Computed values

bare monoclinic HfO2(-111), surface Hf atom (bonded to 6 O, and to N of the adsorbate; 0.8 Å below the adsorbate-free surface's top heavy atom; one of 2 alike) beside intact adsorbed SiH2(NHtBu)2, coverage 0.76 per nm²
functional: r²SCAN+rVV10
remark: at best metastable, as a reacted form is lower
Hf-O bond length (min): 2.02 angstrom
largest bond length d(Hf–O): 2.36 angstrom
substrate–adsorbate bond distance d(Hf–N): 2.50 angstrom